Calculated properties

With ωB97X-D3(BJ), we obtain for gaseous S(NEtMe)2⁺ (doublet, cation of: bis(ethylmethylamido)sulfur) a Hirshfeld charge on S of 0.33 e, a least positive Hirshfeld charge on one ethylmethylamido ligand of 0.23 e, a most positive Hirshfeld charge on one ethylmethylamido ligand of 0.44 e, an integrated spin density on the S atom (Hirshfeld partitioning) of 0.39, a lowest Hirshfeld spin population on one ethylmethylamido ligand of 0.06 and a highest Hirshfeld spin population on one ethylmethylamido ligand of 0.55.